Calculated properties

Crystal & Symmetry & Theory & Result \\
\hline
monoclinic C₁₀H₁₉Cl₂N₅O₂ & P2₁ & r2SCAN + spin-orbit coupling & valence spin splitting 0.00 meV; conduction spin splitting 0.00 meV \\
Y2MgS4 & Cmc21 & r2SCAN + spin-orbit coupling & valence spin splitting 6 meV; conduction spin splitting 0.00 meV \\
Ba6N3ClF2 & P-3m1 & r2SCAN + spin-orbit coupling & valence spin splitting 0.00 meV; valence spin splitting coefficient α 0.00 eV Å; conduction spin splitting 0.00 meV; conduction spin splitting coefficient α 0.00 eV Å \\
triclinic C₁₆H₉NO₂S & P1̄ & r2SCAN + spin-orbit coupling & valence spin splitting 0.00 meV; valence spin splitting coefficient α 0.00 eV Å; conduction spin splitting 0.00 meV; conduction spin splitting coefficient α 0.00 eV Å \\
hexagonal SrLaSi₄N₇ & P6₃mc & r2SCAN + spin-orbit coupling & valence spin splitting 0.00 meV; conduction spin splitting 0.00 meV \\
orthorhombic InBO₃ & Pnma & r2SCAN + spin-orbit coupling & valence spin splitting 0.00 meV; valence spin splitting coefficient α 0.00 eV Å; conduction spin splitting 0.00 meV; conduction spin splitting coefficient α 0.00 eV Å \\
orthorhombic AgSeH & Ama2 & r2SCAN + spin-orbit coupling & valence spin splitting 0.00 meV; valence spin splitting coefficient α 0.10 eV Å; conduction spin splitting 0.00 meV; conduction spin splitting coefficient α 0.10 eV Å \\
C20H14Cl2 & P21/c & r2SCAN + spin-orbit coupling & valence spin splitting 0.00 meV; valence spin splitting coefficient α 0.00 eV Å; conduction spin splitting 0.00 meV; conduction spin splitting coefficient α 0.00 eV Å \\
C8H16LiNO & P-1 & r2SCAN + spin-orbit coupling & valence spin splitting 0.00 meV; valence spin splitting coefficient α 0.00 eV Å; conduction spin splitting 0.00 meV; conduction spin splitting coefficient α 0.00 eV Å \\
orthorhombic BaLaAuTe₂S & Cmcm & r2SCAN + spin-orbit coupling & valence spin splitting 0.00 meV; valence spin splitting coefficient α 0.00 eV Å; conduction spin splitting 0.00 meV; conduction spin splitting coefficient α 0.00 eV Å \\
monoclinic Cs₃Ce₂AgSe₆ & C2/m & r2SCAN + spin-orbit coupling & valence spin splitting 0.00 meV; valence spin splitting coefficient α 0.00 eV Å; conduction spin splitting 0.00 meV; conduction spin splitting coefficient α 0.00 eV Å \\
orthorhombic PbTiO₃ & Imma & r2SCAN + spin-orbit coupling & valence spin splitting 0.00 meV; valence spin splitting coefficient α 0.00 eV Å; conduction spin splitting 0.00 meV; conduction spin splitting coefficient α 0.00 eV Å \\
monoclinic Tc₂O₅F₄ & P2₁/c & r2SCAN + spin-orbit coupling & valence spin splitting 0.00 meV; valence spin splitting coefficient α 0.00 eV Å; conduction spin splitting 0.00 meV; conduction spin splitting coefficient α 0.00 eV Å \\
monoclinic C₇H₈BrNO₂ & P2₁/c & r2SCAN + spin-orbit coupling & valence spin splitting 0.00 meV; valence spin splitting coefficient α 0.00 eV Å; conduction spin splitting 0.00 meV; conduction spin splitting coefficient α 0.00 eV Å \\
orthorhombic Ba₃ThF₁₀ & Cmcm & r2SCAN + spin-orbit coupling & valence spin splitting 0.00 meV; valence spin splitting coefficient α 0.00 eV Å; conduction spin splitting 0.00 meV; conduction spin splitting coefficient α 0.00 eV Å \\
triclinic Bi₆ZnO₄(AsO₄)₄ & P1 & r2SCAN + spin-orbit coupling & valence spin splitting 0.00 meV; conduction spin splitting 81 meV; conduction spin splitting coefficient α 0.59 eV Å \\